Computed values

Crystal; Case; Functional; Remark; Bader net atomic charge of the reacting C at the saddle point [e]
bare Ru(0001); "reaction Ru(tmm)(CO)3 → Ru(tmm)(CO)2* + CO* (Ru(tmm)(CO)3 = tricarbonyl(trimethylenemethane)ruthenium) at a full inhibitor layer of acetone (bound by acetone → C3H5O* + ½ H2; 4.4 per nm²), 1.57 nm² cell"; r2SCAN+rVV10; the inhibitors move aside, over an unknown barrier; 0.54